- [MoO₃(C₂H₄NO₂)]− in water, distorted trigonal bipyramidal, singlet, ligand bound by 1 O on N and 1 carbonyl O, protonated at amide N; ligand, in any protonation state: acetohydroxamate: B3LYP-D4/C-PCM with no outer waters bond length from Mo to the ligand's O on N 2.065 Å, bond length from Mo to the ligand's carbonyl O 2.270 Å, bond length from Mo to oxo 1.740 Å